DFT results

H at an O vacancy site in amorphous Ga Zn oxide with Ga and Zn in the atomic ratio 1:2, site-averaged by r2SCAN + transition-state theory (remark: a learned potential made the glass; not checked against measurements) -> log10 of the lowest-barrier hop's rate per second (charge +1, from H on metal to a hydroxyl, at 100 °C) -2.5, log10 of the lowest-barrier hop's rate per second (charge +1, from H on metal to a hydroxyl, at 250 °C) 1.9, log10 of the lowest-barrier hop's rate per second (charge +1, from H on metal to a hydroxyl, at 400 °C) 4.5
oxygen vacancy (V_O) in amorphous gallium zinc oxide with Ga:Zn = 2:1, site-averaged by HISS + transition-state theory with r2SCAN prefactors (remark: a learned potential made the glass; not checked against measurements; in r2SCAN it would probably ionise first at most sites; a larger cell would probably lower r2SCAN's barrier at some sites) -> log10 of the lowest-barrier hop's rate per second (charge 0, the vacancy moves, at 100 °C) -15.3, log10 of the lowest-barrier hop's rate per second (charge 0, the vacancy moves, at 250 °C) -6.9, log10 of the lowest-barrier hop's rate per second (charge 0, the vacancy moves, at 400 °C) -2.3
hydrogen interstitial defect in a-Ga-Zn-O, Ga/Zn = 5/1, site-averaged by DD-PBE0 + transition-state theory with r2SCAN prefactors (remark: a learned potential made the glass; not checked against measurements) -> log10 of the lowest-barrier hop's rate per second (charge +1, the proton moves to another O, at 100 °C) 4.3, log10 of the lowest-barrier hop's rate per second (charge +1, the proton moves to another O, at 250 °C) 6.8, log10 of the lowest-barrier hop's rate per second (charge +1, the proton moves to another O, at 400 °C) 8.2
a-InGaZnO4:H_i, site-averaged by HSE06 (relaxed in HSE06) + transition-state theory with r2SCAN prefactors (remark: a learned potential made the glass; not checked against measurements; only 18 of 64 sites gave a value; in r2SCAN it would probably ionise first at some sites; a larger cell would probably lower r2SCAN's barrier at most sites) -> log10 of the lowest-barrier hop's rate per second (charge -1, from H on metal to a hydroxyl, at 100 °C) -2.5, log10 of the lowest-barrier hop's rate per second (charge -1, from H on metal to a hydroxyl, at 250 °C) 2.0, log10 of the lowest-barrier hop's rate per second (charge -1, from H on metal to a hydroxyl, at 400 °C) 4.6
oxygen vacancy (V_O) in amorphous indium zinc oxide with In:Zn = 2:1, site-averaged by r2SCAN + transition-state theory (remark: a learned potential made the glass; not checked against measurements) -> log10 of the lowest-barrier hop's rate per second (charge +2, the vacancy moves, at 100 °C) 5.2, log10 of the lowest-barrier hop's rate per second (charge +2, the vacancy moves, at 250 °C) 7.5, log10 of the lowest-barrier hop's rate per second (charge +2, the vacancy moves, at 400 °C) 8.7
oxygen vacancy (V_O) in amorphous indium zinc oxide with In:Zn = 1:3, site-averaged by r2SCAN + transition-state theory (remark: a learned potential made the glass; not checked against measurements) -> log10 of the lowest-barrier hop's rate per second (charge +2, the vacancy moves, at 100 °C) 5.7, log10 of the lowest-barrier hop's rate per second (charge +2, the vacancy moves, at 250 °C) 7.8, log10 of the lowest-barrier hop's rate per second (charge +2, the vacancy moves, at 400 °C) 9.0
hydrogen interstitial defect in a-In-Ga-O, In/Ga = 2/1, site-averaged by HSE06 (relaxed in HSE06) + transition-state theory with r2SCAN prefactors (remark: a learned potential made the glass; not checked against measurements; in r2SCAN it would probably ionise first at some sites) -> log10 of the lowest-barrier hop's rate per second (charge -1, H moves among the metals, at 100 °C) 2.6, log10 of the lowest-barrier hop's rate per second (charge -1, H moves among the metals, at 250 °C) 5.7, log10 of the lowest-barrier hop's rate per second (charge -1, H moves among the metals, at 400 °C) 7.2
interstitial H in amorphous Ga-Zn oxide (Ga:Zn = 1:5), mean over sites by r2SCAN + transition-state theory (remark: a learned potential made the glass; not checked against measurements) -> log10 of the lowest-barrier hop's rate per second (charge +1, the proton moves to another O, at 100 °C) 4.0, log10 of the lowest-barrier hop's rate per second (charge +1, the proton moves to another O, at 250 °C) 6.6, log10 of the lowest-barrier hop's rate per second (charge +1, the proton moves to another O, at 400 °C) 8.0